| crystal | symmetry | system | functional | remark | result |
|---|---|---|---|---|---|
| TiNi4 | I4/m | - | MEAM (force field) | - | bulk modulus 159 GPa |
| orthorhombic CaMgIn | Pnma, no. 62 | (001)-oriented surface, slab thickness = 8.7 Å | r2SCAN+SOC | - | density of states within about 0.2 eV of the Fermi level 0.844 states/eV per atom |
| tetragonal Rb$_2$MgCl$_2$Br$_2$ | I4/mmm, no. 139 | (001)-oriented surface, slab thickness = 8.4 Å | DFT (PBEsol) | - | surface energy 0.08 J/m² |
| hexagonal YRh$_2$Zn$_3$ | P6/mmm, no. 191 | neutral Rh monovacancy, 36-atom supercell | DFT (PBEsol) | - | density of states within about 0.4 eV of the Fermi level 0.601 states/eV per atom |
| orthorhombic CaLaNiCu | Amm2, no. 38 | (110)-oriented surface, slab thickness = 5.7 Å | optPBE-vdW | doubtful: it includes the strain energy of another functional's geometry | surface energy 0.74 J/m² |
| rhombohedral Al$_2$AsSb | R$\bar{3}$m, no. 166 | (010)-oriented surface, slab thickness = 3.8 Å | DFT (PBEsol) | - | work function 4.65 eV |
| tetragonal BaIn$_2$Te$_4$ | I422, no. 97 | (100)-oriented surface, slab thickness = 16.9 Å | DFT-LDA | - | ionization potential 5.63 eV |
| orthorhombic molybdenum diphosphide | Cmc2$_1$, no. 36 | F substitutional on P (5-fold site), substitution level 1/24 | r2SCAN+SOC | - | density of states within about 0.4 eV of the Fermi level 0.296 states/eV per atom |
| orthorhombic LaBiO$_3$ | Pnma, no. 62 | (100)-oriented surface, slab thickness = 12.9 Å | DFT (PBEsol) | - | surface energy 0.70 J/m² |
| CaPd2Ga3 | P6/mmm | - | HISS | - | density of states within about 0.4 eV of the Fermi level 0.332 states/eV per atom |
| Mg7In4Sn | P-3m1 | - | r2SCAN+D3(BJ) | - | density of states within about 0.4 eV of the Fermi level 0.313 states/eV per atom |
| Lu2TiO5 | Cmcm | - | DFT (PBEsol) | - | volume 13.7 Å³ per atom |
| monoclinic IrPtGe$_2$ | P2$_1$/m, no. 11 | (001)-oriented surface, slab thickness = 6.2 Å | DFT (PBEsol) | - | work function 4.52 eV |
| trigonal Ag$_8$Cu | P$\bar{3}$1m, no. 162 | (0001)-oriented surface, slab thickness = 20.8 Å | BEEF-vdW | - | density of states within about 0.2 eV of the Fermi level 0.278 states/eV per atom |
| orthorhombic MgZn$_3$SeTe$_3$ | Pmm2, no. 25 | neutral Te monovacancy (next to 4 Zn), 32-atom supercell | HSE06 hybrid DFT | - | computed widest gap near the Fermi level 2.286 eV; computed gap between filled and empty levels 2.286 eV |
| C49 titanium disilicide | Cmcm, no. 63 | (110)-oriented surface, slab thickness = 10.2 Å | HSE12s | - | density of states within about 0.2 eV of the Fermi level 0.259 states/eV per atom |
| monoclinic Fe$_2$Pd$_3$Ni | C2/m, no. 12 | (100)-oriented surface, slab thickness = 3.9 Å | PBEsol+DMFT | - | largest lasting moment of a d shell in the paramagnet 2.978 μB; largest instantaneous moment of a d shell 3.058 μB |
| monoclinic nickel disulfide | P2$_1$/c, no. 14 | 2D sheet, N = 2 layers | r2SCAN+rVV10 | - | ionization potential 5.15 eV |
| CuAu-ordered copper indium sulfide | P$\bar{4}$m2, no. 115 | Co substitutional on In, substitution level 1/8 | DFT (PBEsol) | doubtful: it includes the strain energy of another functional's geometry | substitution energy 1.04 eV |
| orthorhombic YPd$_2$Ga | Pnma, no. 62 | (100)-oriented surface, slab thickness = 3.6 Å | r2SCAN meta-GGA | doubtful | density of states within about 0.2 eV of the Fermi level 0.452 states/eV per atom |
| trigonal CaCuIn | P31m, no. 157 | - | r2SCAN+SOC | - | density of states within about 0.4 eV of the Fermi level 0.539 states/eV per atom |
| orthorhombic barium peroxide | Immm, no. 71 | - | HSE06+BSE | - | binding energy of the lowest direct exciton 1.651 eV; energy of the lowest bright exciton 2.388 eV |
| tetragonal Ni$_6$In$_2$N | P4/mmm, no. 123 | neutral interstitial H, 36-atom supercell | r2SCAN meta-GGA | - | density of states within about 0.4 eV of the Fermi level 0.669 states/eV per atom |
| orthorhombic YRhPt | Imma, no. 74 | neutral Rh antisite on the Pt site, 36-site supercell, all Δμ = 0 relative to the elemental phases | HSE06 hybrid DFT | doubtful: it includes the strain energy of another functional's geometry | defect formation energy 0.54 eV |
| hexagonal Mg$_6$Y$_2$Zr | P6/mmm, no. 191 | (11$\bar{2}$0)-oriented surface, slab thickness = 8.9 Å | WC | - | density of states within about 0.2 eV of the Fermi level 1.212 states/eV per atom |
| tetragonal SrPd$_2$Ge$_2$ | I4/mmm, no. 139 | (100)-oriented surface, slab thickness = 6.6 Å | r2SCAN+rVV10 | - | work function 3.70 eV |
| W2CoPt | I4/mmm | (100) surface, 3.8 Å film | r2SCAN meta-GGA | - | mean distance to the nearest neighbour 2.500 Å; distance between the film's outermost nuclei 2.222 Å; shortest distance between two atoms 2.493 Å |
| trigonal Ba$_3$MgFe$_2$O$_9$ | P$\bar{3}$m1, no. 164 | neutral O monovacancy (next to 2 Fe), 30-atom supercell | MN12-SX | - | computed widest gap near the Fermi level 1.490 eV; computed gap between filled and empty levels 1.490 eV; net spin moment of the cell 0.000 μB; largest spin moment on one atom 3.312 μB |
| tetragonal ScZr$_4$Cu | P4/mmm, no. 123 | - | OFR2 | doubtful: it includes the strain energy of another functional's geometry | energy of formation -0.04 eV per atom |
| tetragonal CsTl$_2$NbTe$_4$ | I$\bar{4}$2m, no. 121 | (100)-oriented surface, slab thickness = 12.3 Å | DFT (PBEsol) | - | ionization potential 5.14 eV |
| half-Heusler HfRuSb | - | (110)-oriented surface, slab thickness = 13.2 Å | HSE06 hybrid DFT | doubtful: it includes the strain energy of another functional's geometry | surface energy 1.50 J/m² |
| trigonal Sc$_3$Ru$_2$In$_3$ | P31m, no. 157 | neutral In antisite on the Sc site, 24-site supercell, all Δμ = 0 relative to the elemental phases | r2SCAN meta-GGA | - | defect formation energy 1.31 eV |